* W2Cr2CN3 (space group P-6m2, hexagonal), B_C center, 1 out of 4: r²SCAN+SOC (remark: doubtful: it includes the strain energy of another functional's geometry) substitution energy -0.2 eV
* ZnGa5O8 (space group I-4m2): GGA-PBEsol density of states within about 0.4 eV of the Fermi level 0.080 states/eV per atom
* W2SnS4Se2 (space group Cm, monoclinic), ultrathin sheet, 2-layer slab: HSE06@PBE computed band gap 0.9 eV
* ScPd5Te (space group P4/mmm, tetragonal), I_Te center, 1 out of 4: LDA (remark: doubtful: it includes the strain energy of another functional's geometry) substitution energy 1.0 eV
* ScPdGa(10-10) surface (space group P-62m, hexagonal), 12.6 Å thick layer: r²SCAN density of states within about 0.2 eV of the Fermi level 0.600 states/eV per atom
* Ir3Co, (100) surface slab, approximately 8 Å thick, with Fe on the outermost Co sites: r²SCAN (remark: doubtful) spin polarisation near the Fermi level -6.70 %
* TiRhSi(100) surface (space group Pnma, orthorhombic), 9.3 Å thick layer: HSE density of states within about 0.2 eV of the Fermi level 0.364 states/eV per atom
* Sc4HfTiO10 (space group Amm2, orthorhombic): GGA-PBEsol volume 13 Å³ per atom
* Pb3Sn2S4Se(100) surface (space group I4mm, tetragonal), 6.2 Å thick layer: GGA-PBEsol (remark: doubtful: the cells may differ in a second way, such as a distortion that only some of them made, so their differences needn't come from the stated change) electron affinity 4.0 eV
* scheelite-type NdAsO4(001) surface, 5.7 Å thick layer: N12-SX ionization potential 7.2 eV
* Mo3VSe5Te3 (space group Pm): rev-vdW-DF2 volume 22 Å³ per atom
* RuZnSn4 (space group I4/mcm): r²SCAN lattice constant a 6.779 Å, lattice constant c 10.93 Å
* KCuS (space group Pnma, orthorhombic), Te_S center, 1 out of 8: r²SCAN+D3(BJ)-ATM (remark: doubtful: it relaxed to a cell whose proportions differ from the given one's by over 8%) computed widest gap near the Fermi level 1.912 eV, computed gap between filled and empty levels 1.912 eV
* rhombohedral UCaO4, neutral Va_U center, 24-atom host supercell, chemical potentials taken from the elemental phases: r²SCAN defect formation energy 22.7 eV
* GeSi5 (space group Cc, monoclinic), B_Si center (site 3 of 5), 1 out of 60: r²SCAN (remark: doubtful) substitution energy 0.8 eV
* Ba2SrB2O6 (space group R-3m, rhombohedral), Pb_Sr center, 1 out of 4: HSE computed widest gap near the Fermi level 4.795 eV, computed gap between filled and empty levels 4.795 eV
* CdHgIn8Sb8Se2 (space group Cm, monoclinic): HSE (remark: doubtful: it includes the strain energy of another functional's geometry) energy of mixing from CdIn4Sb4Se and HgIn4Sb4Se in the R3m structure -0.712 meV/atom
* Hf2Zr3N4(10-11) surface (space group P-3m1, trigonal), 5.4 Å thick layer: r²SCAN work function 3.3 eV
* Pt8Ag3PdGe4 (space group Cm, monoclinic): HSE density of states within about 0.4 eV of the Fermi level 0.269 states/eV per atom, energy of mixing from Pt2PdGe and Pt2AgGe in the C2/m structure 2.590 meV/atom
* NaLiScSbS4 (space group P2/m, monoclinic): HSE mean electron mass 0.49 electron masses
* MgHg4Se5(100) surface (space group I-4m2, tetragonal), 4.3 Å thick layer: HSE electron affinity 3.9 eV
* MnBi2Se4 (space group I4_1/amd, tetragonal), neutral Se_Bi center, 28-atom host supercell, chemical potentials taken from the elemental phases: r²SCAN (remark: doubtful: it includes the strain energy of another functional's geometry) defect formation energy 2.4 eV
* AlBNP (space group P3m1, trigonal): evGW0@r²SCAN computed band gap 2.4 eV
* Ni3Si(100) surface (space group I4/mmm, tetragonal), 3.5 Å thick layer: HSE03 work function 4.7 eV
* YWN2 (space group Pnma), (001) surface, 5.2 Å film: vdW-DF (remark: doubtful: it includes the strain energy of another functional's geometry) surface energy 2.4 J/m²
* Sc2InS, (11-20) film, about 9 Å thick (on the ordered crystal's own axes): HSEsol computed band gap 0.0 eV
* half-Heusler ZrNiGe(110) surface (space group F-43m, cubic), 8.2 Å thick layer: r²SCAN (remark: doubtful: the gap is so narrow that the bands may be crossed or inverted) computed band gap 0.1 eV
* Ti6CSb2 (space group P-62m, hexagonal), neutral Va_Sb center, 27-site supercell: HSE density of states within about 0.4 eV of the Fermi level 0.531 states/eV per atom
* Cu3AsS4 (space group P-43m): HSE03 density of states within about 0.4 eV of the Fermi level 0.189 states/eV per atom
* Ga3AlAs2Sb2 (space group Cm), (010) surface, 10.5 Å film: sX-LDA computed band gap 0.9 eV
* cubic Cs2AgFeCl6, neutral Va_Cl center, 40-site supercell: r²SCAN+rVV10 (remark: not the ground state; doubtful: the run may have ended in a false, metastable or unconverged electronic or spin state) largest spin moment on one atom 3.995 μB
* LaY4Au5 (space group P4/mmm): r²SCAN energy of formation -0.9 eV per atom